DFT results

formula; symmetry; system; expt.; functional; remark; result
Pt4AlGe2Si; P21; (10-1) surface; -; r2SCAN; -; work function 4.81 eV
ZnAlPS; Pmc21; -; -; HSE06; -; calculated least direct gap 3.08 eV
Mg2Ti4N3; #166; -; -; r2SCAN; -; bulk modulus 134 GPa
NaBa2AlO4; Cmc21; -; -; HSE06; -; "calculated least direct gap 4.51 eV; calculated band gap with spin-orbit coupling 4.41 eV"
ThBi3N; #11; -; -; r²SCAN+rVV10; -; energy of formation -0.78 eV per atom
Ta3O7Br; Cmcm; -; -; r2SCAN; -; "density 7.26 g/cm³; energy above competing phases 31 meV/atom; cohesive energy 6.95 eV/atom"
NiHg4; #229; -; -; r²SCAN+rVV10; -; net moment 0.00 μB per atom
Mg2Ta2Mo3Si2N10; #156; -; -; r2SCAN; -; energy of formation -1.10 eV per atom
PdAlGeIrTe2; P21/c; -; -; r²SCAN+rVV10; -; volume 20.4 Å³ per atom
TlTaO3; #221; -; -; r2SCAN; -; bulk modulus 209 GPa
Li3NbSe4; Pna21; (100) surface; -; r2SCAN; -; ionization potential 5.80 eV
KScHf3CN4(0001); #160; -; -; r2SCAN; -; surface energy 0.80 J/m²
BiScO4; #13; -; -; HSE06; -; calculated band gap 2.71 eV
W2OsGa; #129; -; -; r2SCAN; -; bulk modulus 279 GPa
CaNi35Zn22Ge6; Cmmm; -; -; r2SCAN; the magnetic order is undecided; "largest atomic moment 0.36 μB; magnetisation 0.01 T; size of the spin polarisation at Fermi level 10 %; lead of parallel spins over the best other order 0.0 meV per magnetic atom"
Ba2Ti2Si2O; #139; -; -; r2SCAN; -; "density 4.03 g/cm³; energy above competing phases 133 meV/atom; cohesive energy 4.84 eV/atom; states at Fermi level 0.53 per eV per atom"
Ca2Si3O8; #14; -; -; HSE06; -; volume 16.5 Å³ per atom
triclinic copper tungstate; #2; -; band gap 2.25 eV; HSE06; -; calculated band gap 3.52 eV
RbNa2LiSc4O8; #160; -; -; HSE06; -; calculated band gap 4.20 eV
ThTeSe; #189; -; -; HSE06; -; calculated band gap 0.28 eV
Ba5Zn2(BO3)4F2; C2/c; -; -; r2SCAN; -; energy of formation -2.92 eV per atom
PbSnTe2; #11; -; -; r²SCAN+rVV10; -; energy of formation -0.35 eV per atom
SnTa2O6; #157; -; -; r2SCAN; -; bulk modulus 54 GPa
Eu4WO7; #4; -; -; HSE06; -; net moment 2.33 μB per atom
ScGeBi; #63; -; -; r2SCAN; -; bulk modulus 58 GPa
CsSc18C9; P-31m; -; -; r2SCAN; -; energy of formation -0.48 eV per atom
GaTi5O3; R3m; -; -; a learned potential, on a structure that the potential relaxed and DFT didn't; -; "volume by a learned potential, on a structure that it relaxed and DFT didn't 12.34 Å³ per atom; formation energy by a learned potential, on a structure that it relaxed and DFT didn't -1.866 eV per atom; energy above rivals by a learned potential, on a structure that it relaxed and DFT didn't 151 meV per atom"
Ca2Ta2O7; Fd-3m; -; -; HSE06; -; energy of formation -3.14 eV per atom
NiInAlBr6; #11; -; -; r2SCAN; -; energy of formation -0.95 eV per atom
Li2Cr2O7 (lithium dichromate); #14; -; -; HSE06; -; calculated least direct gap 3.97 eV
Cu3Cd2Al; #213; -; -; r2SCAN; -; energy of formation -0.10 eV per atom
Rb2SrF4(010); #55; -; -; r²SCAN+rVV10; -; surface energy 0.43 J/m²